Crystal & Case & Method & Remark & H binding energy, interstitial reference 5.7 Å into the GaN (positive = bound), n-type limit with E_F at the GaN CBM [eV] \\
\hline
an N vacancy with added H near the interface of SiO2 on GaN(1-100) & 0.5 Å into the GaN from interface 1 & DFT-HSE06 & one site in one model; not checked against measurements & 1.67 \\